Computed values

CrPSiO (space group Pmc21), spins 90° spiral
functional: DFT (PBEsol)
net magnetic moment μ: 0.0 Bohr magnetons per atom

Mn2Fe9Co (space group P-6m2), -3% uniaxial strain along [0001]
functional: DFT (PBEsol)
remark: doubtful
net magnetic moment μ: 0.0 Bohr magnetons per atom

MnCs2F5 (space group P4/mmm), +1% biaxial strain in the (001) plane
functional: DFT (PBEsol)
remark: not the ground state
net magnetic moment μ: 0.5 Bohr magnetons per atom

Ni4Co4N (space group I4/mmm), +3.6% uniaxial strain along [001]
functional: rev-vdW-DF2
net magnetic moment μ: 0.8 Bohr magnetons per atom